Computed values

According to rev-vdW-DF2, RhLaGe (I41md) has a density of states within about 0.2 eV of the Fermi energy of 0.614 states/eV per atom. At the HISS level, InRh2Ba(10-10) surface (P63/mmc) (d_slab = 12.0 Å) (remark: doubtful: it includes the strain energy of another functional's geometry) shows a γ_surf of 1.09 J/m². According to r²SCAN, Pd2RbCs3H8 (P-4) has an electron band mass of 1.10 m0. At the TM level, AlGaNAs (P2221) (remark: doubtful: it includes the strain energy of another functional's geometry) shows an enthalpy of formation of -0.34 eV/atom. At the HSE level, Ga8Co2Mn(110) surface (Cmmm) (d_slab = 6.4 Å) shows a calculated bandgap of 0.00 eV. According to r²SCAN, the (001) surface of Cu8Sn (I4/mmm) (5.6 Å film) has a density of states within about 0.2 eV of the Fermi energy of 0.358 states/eV per atom. According to HISS, the (11-20) surface of InAlSe2 (R3m) (7.4 Å film) has a calculated bandgap of 1.45 eV. According to r²SCAN, the (100) surface of Zr3CoGe2 (Pnma) (10.6 Å film) has a density of states within about 0.2 eV of the Fermi energy of 0.663 states/eV per atom. According to rev-vdW-DF2, V_Ga^{0} (next to 1 Au, 6 Ga and 7 Ru) in Ga6AuRu5 (Immm) (24 atoms per supercell) has a density of states within about 0.4 eV of the Fermi energy of 0.790 states/eV per atom. According to GGA-PBEsol, Cu substituting for Rh in BaRhPt2Ga4 (R-3m) (1 in 4) has a density of states within about 0.4 eV of the Fermi energy of 0.396 states/eV per atom. According to r²SCAN+rVV10, Co_Li in ZnLiNaO2 (C2/m) (1 out of 6) has a net spin magnetization integrated over the cell of 2 μ_B and a max. atomic spin moment m_s of 2.031 μ_B. According to PBEsol+D3(BJ), SnSrCs2GeSe4 (Cm) has an electron band mass of 0.38 m0.